{"formula": "InNi2F8", "sg": "C2/m", "case": "on the lattice of Pd2InF8", "xc": "rVV10", "computed band gap [eV]": 0.00}
{"formula": "TaGaO4", "sg": "Cmmm", "case": "+3% uniaxial strain along [010]", "xc": "HSE06", "maximum first-shell bond length around oxygen [Å]": 2.145, "average lateral strain [%]": -0.396}
{"formula": "Sr6SiGeO2", "sg": "Imm2", "case": "at 2 GPa", "xc": "HISS", "computed band gap [eV]": 0.66}
{"formula": "SnSi5", "sg": "Imm2", "xc": "r²SCAN", "crystallographic density D_x [g/cc]": 3.226, "average nearest-neighbor distance [Å]": 2.389, "unit-cell parameter a [Å]": 3.969, "b [Å]": 11.92, "c lattice constant [Å]": 5.640, "Sn-site bond length averaged over the 4 nearest neighbours [Å]": 2.575}